Calculated properties

amorphous InGaZnO4 (cooled at 270 K/ps), O atom (bonded to 2 In and 1 Ga; 3.04 Å from the defect) at interstitial H (charge -1; as a hydroxyl; nearest metals Ga at 2.3 Å, Ga at 2.8 Å, In at 3.3 Å, In at 3.3 Å and In at 3.6 Å) by LAK on r2SCAN geometries (remark: such values missed their lab check; a learned potential made the glass; metals trap two of the electrons, and in HSE06 such forms are almost never as stable as charge +1) -> ¹⁷O C_Q 4.17 MHz